r2SCAN run on NdMn2Si2 in I4/mmm finished: average interband ε₂ between 800 and 2500 nm = 21
r²SCAN+rVV10 run on K3TlNp2S6 in C2/m finished: electric field gradient Vzz at Tl = 9.90 ×10²¹ V/m², EFG asymmetry (Tl) = 0.64